Computed values

molybdenum monophosphide, (112̄0) thin film, ca. 10 Å thick, outermost phosphorus exchanged for nitrogen
functional: DFT-PBE
workfunction: 4.00 eV

PtNiGeSi (space group Pmn21), (100) surface, 7.0 Å film
functional: DFT-PBEsol
workfunction: 4.84 eV

(112̄0) Si₃C surface (space group #160), d_slab = 8.2 Å
functional: WC
workfunction: 4.61 eV

(100) LiMnAs surface (space group #129), d_slab = 5.7 Å
functional: DFT (LDA)
remark: not the ground state
workfunction: 3.56 eV

(100) HfTiMo₂Si₄ surface (space group #12), d_slab = 18.8 Å
functional: DFT-PBEsol
workfunction: 4.02 eV

ZrS (space group P4/nmm), (001) surface, 21.4 Å film
functional: PW91
workfunction: 3.31 eV

(100) Pd₂GeSi surface (space group #31), d_slab = 3.5 Å
functional: DFT-PBEsol
workfunction: 4.88 eV

nickel monoaluminide, (110) thin film, thickness ≈ 12 Å
functional: DFT-PBEsol
workfunction: 4.85 eV

AgSe (space group C2/c), (010) surface, 6.2 Å film
functional: DFT-PBEsol
workfunction: 4.98 eV

K (space group Im-3m), (111) surface, 12.0 Å film
functional: DFT-r2SCAN
workfunction: 2.13 eV
measured: K (Im-3m): work function 2.3 eV (approximate)

(010) HfTaSi surface (space group #38), d_slab = 3.5 Å
functional: DFT-PBE
workfunction: 3.84 eV

(110) CuAu-type NiPt surface, d_slab = 7.7 Å
functional: DFT-PBE
workfunction: 5.26 eV

(110) CoAgCu surface (space group #107), d_slab = 3.7 Å
functional: PW91
workfunction: 4.49 eV

(112̄0) LaCuO₃ surface (space group #167), d_slab = 8.2 Å
functional: DFT (LDA)
workfunction: 6.44 eV

C54 TiSi2 (space group Fddd), (100) surface, 6.0 Å film
functional: WC
workfunction: 3.81 eV
measured: TiSi2 (Fddd): work function 3.95 eV

(010) Al₂InGaTe₃Se surface (space group #71), d_slab = 11.7 Å
functional: DFT-PBEsol
workfunction: 4.17 eV